First-principles data

1. Al₄P₂AsSb in R3m: DFT (PBE) formation energy -0.42 eV/atom
2. Sb₄S₃Te₃ in Cm: PBE+D3(BJ) formation energy -0.19 eV/atom
3. Ta₂NbN₃ in P3: optB88-vdW (remark: doubtful: it includes the strain energy of another functional's geometry) formation energy -1.45 eV/atom
4. Hf2TaS5Se in Cm: DFT (r2SCAN) (remark: doubtful: it includes the strain energy of another functional's geometry) formation energy -1.52 eV/atom
5. NaLiCo₂O₄ in C2/m: DFT (PBE) formation energy -1.40 eV/atom
6. NiSnSb2 in R3m: PET-OMat-S (machine-learned potential) formation energy 0.09 eV/atom
7. Pt₆SiGe₂ in P-6: DFT (PBEsol) formation energy -0.47 eV/atom
8. Nb₂SiN in Amm2: optB88-vdW (remark: doubtful: it includes the strain energy of another functional's geometry) formation energy -0.52 eV/atom
9. FeCo₄ in I4/mmm: revPBE (remark: doubtful: it includes the strain energy of another functional's geometry) formation energy 0.05 eV/atom
10. HfZr₃Si₃Ge in Pm: PET-OMAD-S (machine-learned potential) formation energy -0.96 eV/atom
11. GeSi4C in P3m1: DFT (PBEsol) formation energy 0.29 eV/atom
12. Li3NbS4 in P-43m: DFT (PBE) formation energy -1.15 eV/atom
13. 4Ha-NbSe₂, nanosheet, 1 layer: PBE+D3(BJ) formation energy -0.73 eV/atom
14. Li₂BiSbO₆ in R3: SevenNet-l3i5 (machine-learned potential) formation energy -1.44 eV/atom
15. Ti2CN in R-3m: PW91 (remark: doubtful: it includes the strain energy of another functional's geometry) formation energy -1.51 eV/atom
16. Ni3AgAl6 in P-3m1: DFT (r2SCAN) formation energy -0.45 eV/atom
17. In₄SeS₃ in Pm-3m: SCAN (remark: doubtful: it includes the strain energy of another functional's geometry) formation energy -0.49 eV/atom
18. Cd₂ZnHgTe₄ in Cm: SevenNet-0+D3(BJ) (machine-learned potential) formation energy -0.30 eV/atom
19. TaNbW2Si8 in P-1: DFT (PBEsol) formation energy -0.50 eV/atom
20. B₂CTe in R3m: r²SCAN+rVV10+SOC (remark: doubtful: it includes the strain energy of another functional's geometry) formation energy 0.76 eV/atom
21. NaLiMg2F6 in Amm2: DFT (r2SCAN) formation energy -3.47 eV/atom
22. SiO₂ in P1: DFT (PBEsol) formation energy -2.82 eV/atom; vs lab value: SiO2 (cristobalite): formation enthalpy = -909.5 kJ/mol (298 K)
23. WTe₂ in Pmn2₁, nanosheet, 1 layer: DFT (PBE) (remark: doubtful: it includes the strain energy of another functional's geometry) formation energy -0.08 eV/atom
24. La₃Y₃Nb₂O₁₄ in Pm: DFT (PBEsol) formation energy -3.46 eV/atom